compound; space group; functional; result
InSiP; R3m, No. 160; PET-OMAD-S (machine-learned potential); "elastic stiffness c44 30.45 GPa; Voigt-Reuss-Hill Poisson ratio ν_VRH 0.287; hardness (Vickers, empirical estimate) 5.247 GPa; polycrystalline longitudinal elastic wave velocity vl 5.326 km/s; polycrystalline transverse sound velocity 2.911 km/s; θD^el 337.6 K"
ScZrAg4Ga2; P-6m2, No. 187; MACE-MPA-0 (machine-learned potential); "elastic stiffness c44 32.53 GPa; Voigt-Reuss-Hill Poisson ratio ν_VRH 0.345; polycrystalline longitudinal elastic wave velocity vl 4.332 km/s; polycrystalline transverse sound velocity 2.109 km/s; θD^el 263.9 K"
SrZrN2; R-3m, No. 166; GGA-PBEsol; "elastic stiffness c44 107.8 GPa; Voigt-Reuss-Hill Poisson ratio ν_VRH 0.210; polycrystalline longitudinal elastic wave velocity vl 7.288 km/s; polycrystalline transverse sound velocity 4.415 km/s; θD^el 598.7 K"
Ag2CaSnCl6; R3, No. 146; MACE-MPA-0 (machine-learned potential); "elastic stiffness c44 5.61 GPa; Voigt-Reuss-Hill Poisson ratio ν_VRH 0.406; polycrystalline longitudinal elastic wave velocity vl 3.389 km/s; polycrystalline transverse sound velocity 1.347 km/s; θD^el 150.4 K"
RuTaO4; I41md; HSE; "elastic stiffness c44 101.2 GPa; highest spin moment of any atom 0.700 μB; Voigt-Reuss-Hill Poisson ratio ν_VRH 0.325; polycrystalline longitudinal elastic wave velocity vl 6.783 km/s; polycrystalline transverse sound velocity 3.453 km/s; θD^el 515.0 K"
Li2ScGaTe4; I-4, No. 82; PET-OMat-S (machine-learned potential); "elastic stiffness c44 11.24 GPa; Voigt-Reuss-Hill Poisson ratio ν_VRH 0.352; polycrystalline longitudinal elastic wave velocity vl 2.941 km/s; polycrystalline transverse sound velocity 1.405 km/s; θD^el 147.2 K"
MnWV4; F-43m; GGA-PBEsol; "elastic stiffness c44 76.87 GPa; highest spin moment of any atom 2.480 μB; Voigt-Reuss-Hill Poisson ratio ν_VRH 0.329; polycrystalline longitudinal elastic wave velocity vl 5.769 km/s; polycrystalline transverse sound velocity 2.913 km/s; θD^el 409.8 K"
Ti4ZnInP2; P-6m2, No. 187; MACE-MPA-0 (machine-learned potential); "elastic stiffness c44 77.33 GPa; Voigt-Reuss-Hill Poisson ratio ν_VRH 0.303; polycrystalline longitudinal elastic wave velocity vl 5.628 km/s; polycrystalline transverse sound velocity 2.994 km/s; θD^el 384.9 K"
SrGa2P2; R-3m; PBEsol+D3(BJ); "elastic stiffness c44 47.80 GPa; Voigt-Reuss-Hill Poisson ratio ν_VRH 0.227; polycrystalline longitudinal elastic wave velocity vl 5.439 km/s; polycrystalline transverse sound velocity 3.234 km/s; θD^el 383.7 K"
CaZnPN; P4/nmm, No. 129; MACE-MPA-0 (machine-learned potential); "elastic stiffness c44 25.02 GPa; Voigt-Reuss-Hill Poisson ratio ν_VRH 0.332; polycrystalline longitudinal elastic wave velocity vl 5.364 km/s; polycrystalline transverse sound velocity 2.690 km/s; θD^el 361.4 K"
RhNi2Mg3; P4/mmm, No. 123; MACE-MPA-0 (machine-learned potential); "elastic stiffness c44 62.23 GPa; Voigt-Reuss-Hill Poisson ratio ν_VRH 0.286"
In2SeS; R3m, No. 160; GGA-PBEsol; "elastic stiffness c44 17.36 GPa; Voigt-Reuss-Hill Poisson ratio ν_VRH 0.306; polycrystalline longitudinal elastic wave velocity vl 3.468 km/s; polycrystalline transverse sound velocity 1.833 km/s; θD^el 211.0 K"